Simulation summary

ωB97M-V//r2SCAN+rVV10 run on amorphous SiO2 film surface with an areal OH density of 4.1/nm², reaction [C11H19O2]* + HfCp(NMe2)3 → NMe2* + [C11H19O2]Hf(C5H5)(NMe2)2* (HfCp(NMe2)3 = (cyclopentadienyl)tris(dimethylamido)hafnium) at a full inhibitor layer of 2,2,6,6-tetramethyl-3,5-heptanedione (enol) (bound by Hthd + OH* → C11H19O2* + H2O; 1.4 per nm²), less one molecule per cell,, in-plane cell area 1.45 nm² (remark: not checked against measurements; an unconfirmed saddle; one patch of a glass that a learned potential made; the slab has a lower form) finished: ETS relative to the separated reactants = 1.48 eV, activation energy Ea referenced to the adsorbed state = 2.61 eV